DFT results

Task: estimate the r2SCANh result for CaCu5-type LaNi5 (P6/mmm).
Answer: ΔH_f -0.23 eV atom⁻¹
Measurements on it find a formation enthalpy of -161.4 kJ/mol (298 K, Al solution calorimetry).